DFT results

Q: What does PBEsol+DMFT give for Sn_Sb in NiBa3Sb2O9 in P-3m1, No. 164 (1/4 substitution)?
A: The largest lasting moment of a d shell in the paramagnet is 1.850 μB and the largest instantaneous moment of a d shell is 1.891 μB.

Q: What does PBEsol+DMFT give for CoTiSi in P-62m, No. 189?
A: The largest lasting moment of a d shell in the paramagnet is 0.158 μB and the largest instantaneous moment of a d shell is 1.609 μB.

Task: estimate the PBEsol+DMFT result for VK2Cl3F in Immm, No. 71 (remark: not the ground state).
Answer: largest lasting moment of a d shell in the paramagnet 2.965 μB and largest instantaneous moment of a d shell 3.020 μB

Task: estimate the PBEsol+DMFT result for Cr2AlC (chromium aluminium carbide) in R3m, No. 160.
Answer: largest lasting moment of a d shell in the paramagnet 0.356 μB, largest instantaneous moment of a d shell 1.925 μB and mass enhancement of the quasiparticles 1.336

Q: What does PBEsol+DMFT give for ordered V3As0.5P0.5 in Pm-3, No. 200?
A: The largest lasting moment of a d shell in the paramagnet is 0.118 μB, the largest instantaneous moment of a d shell is 1.844 μB and the mass enhancement of the quasiparticles is 1.244.

Q: What does PBEsol+DMFT give for L10 IrV?
A: The largest lasting moment of a d shell in the paramagnet is 0.315 μB, the largest instantaneous moment of a d shell is 1.866 μB and the mass enhancement of the quasiparticles is 1.277.

Task: estimate the PBEsol+DMFT result for neutral v_Mn in MnTiO4 in Cccm, No. 66 (36-atom host supercell).
Answer: largest lasting moment of a d shell in the paramagnet 2.878 μB and largest instantaneous moment of a d shell 3.108 μB

Task: estimate the PBEsol+DMFT result for a neutral Na vacancy (site 2 of 2) in Na2ScCrSe4 in P2/m (32-atom cell).
Answer: largest lasting moment of a d shell in the paramagnet 3.257 μB and largest instantaneous moment of a d shell 3.462 μB

Q: What does PBEsol+DMFT give for Ti6C2N in P4_2/mnm, No. 136?
A: The largest lasting moment of a d shell in the paramagnet is 0.103 μB, the largest instantaneous moment of a d shell is 1.573 μB and the mass enhancement of the quasiparticles is 1.183.

Q: What does PBEsol+DMFT give for a (110) film of K2CuO2 (about 11 Å thick (on the ordered crystal's own axes))?
A: The largest lasting moment of a d shell in the paramagnet is 0.838 μB and the largest instantaneous moment of a d shell is 0.980 μB.

Task: estimate the PBEsol+DMFT result for Zn6Ru in Fm-3m, No. 225.
Answer: largest lasting moment of a d shell in the paramagnet 0.077 μB, largest instantaneous moment of a d shell 1.305 μB and mass enhancement of the quasiparticles 1.060

Task: estimate the PBEsol+DMFT result for neutral v_Ta in NbTa2B6 in P-31m, No. 162 (27-atom host supercell).
Answer: largest lasting moment of a d shell in the paramagnet 0.003 μB and largest instantaneous moment of a d shell 1.673 μB

Task: estimate the PBEsol+DMFT result for Pd2CoCuIn8 in I4/mmm.
Answer: largest lasting moment of a d shell in the paramagnet 0.319 μB, largest instantaneous moment of a d shell 1.405 μB and mass enhancement of the quasiparticles 1.222

Task: estimate the PBEsol+DMFT result for VMn3Ag3Se8 in R-3m, No. 166.
Answer: largest lasting moment of a d shell in the paramagnet 3.933 μB and largest instantaneous moment of a d shell 4.054 μB

Q: What does PBEsol+DMFT give for the (110) facet of Mn3P in I-4, No. 82 (d_slab = 12.4 Å)?
A: The largest lasting moment of a d shell in the paramagnet is 1.906 μB and the largest instantaneous moment of a d shell is 2.643 μB.

Q: What does PBEsol+DMFT give for P_B in Ga2Co21B6 in Fm-3m, No. 225 (1/6 substitution)?
A: The largest lasting moment of a d shell in the paramagnet is 0.752 μB and the largest instantaneous moment of a d shell is 1.646 μB.

Q: What does PBEsol+DMFT give for MnSeF in P3m1, No. 156?
A: The largest lasting moment of a d shell in the paramagnet is 4.495 μB and the largest instantaneous moment of a d shell is 4.562 μB.

Task: estimate the PBEsol+DMFT result for neutral Va_P in ZnPVO5 in C2/c, No. 15 (32-atom host supercell).
Answer: largest lasting moment of a d shell in the paramagnet 1.024 μB and largest instantaneous moment of a d shell 1.604 μB

Q: What does PBEsol+DMFT give for MnLiCsTe2 in I-4m2, No. 119 (remark: not the ground state)?
A: The largest lasting moment of a d shell in the paramagnet is 4.809 μB and the largest instantaneous moment of a d shell is 4.829 μB.

Task: estimate the PBEsol+DMFT result for B2 CoTi in Pm-3m, No. 221.
Answer: largest lasting moment of a d shell in the paramagnet 0.493 μB and largest instantaneous moment of a d shell 1.626 μB

Q: What does PBEsol+DMFT give for In_Cr in Z-phase CrNbN (1/8 substitution)?
A: The largest lasting moment of a d shell in the paramagnet is 0.365 μB and the largest instantaneous moment of a d shell is 2.000 μB.

Q: What does PBEsol+DMFT give for Au substituting for Ru in RuFeIrSi in F-43m (12.5% Au)?
A: The largest lasting moment of a d shell in the paramagnet is 2.744 μB and the largest instantaneous moment of a d shell is 2.906 μB.

Q: What does PBEsol+DMFT give for NbAs2 (niobium diarsenide) in C2/m, No. 12?
A: The largest lasting moment of a d shell in the paramagnet is 0.040 μB and the largest instantaneous moment of a d shell is 1.710 μB.

Task: estimate the PBEsol+DMFT result for the (010) facet of FeTlBr3 in Pnma, No. 62 (d_slab = 3.8 Å).
Answer: largest lasting moment of a d shell in the paramagnet 3.835 μB and largest instantaneous moment of a d shell 3.858 μB